Computed values

At the HSE06 level, LiMn3Ti2O10 [P1, #1] shows a computed band gap of 3.41 eV.